In<sub>3</sub>AlAs<sub>2</sub>Sb<sub>2</sub> (space group Pmm2), +1% strain applied along the [010] axis by PET-OMAD-S (machine-learned potential) (remark: without LO-TO splitting) → highest Γ-point phonon frequency 315 1/cm
Au<sub>6</sub>Pd (space group P4/mmm) by hybrid DFT (HSE06) → bulk modulus B<sub>0</sub> 129 GPa
RuNiGe<sub>2</sub> (space group P4/mmm) by DFT (PBEsol) → lowest Γ-point phonon frequency excluding acoustic modes (imaginary reported as negative) 104.5 1/cm
ordered GaSb<sub>0.5</sub>As<sub>0.5</sub> (space group Cm) by DFT (r2SCAN) → volume 26.0 Å³/atom